We ran B3LYP-D4/C-PCM on the second intermediate in the aqueous cleavage of the Si-B bond of Si(OH)3-BH3⁻ (a cluster model of boron-doped silicon) by water (3 further explicit waters, in pure water, direct path with no adduct; at this point: with the bond whole) and found that its Si–B distance to the leaving group is 2.548 Å.